Calculated properties

HSE06 run on Ge3H6O4RuSr12 in Im-3 finished: computed direct gap Eg^dir = 0.95 eV, computed band gap including spin-orbit coupling = 0.90 eV
r²SCAN+U run on F6VZn2 in P4_2/mnm finished: computed direct gap Eg^dir = 1.11 eV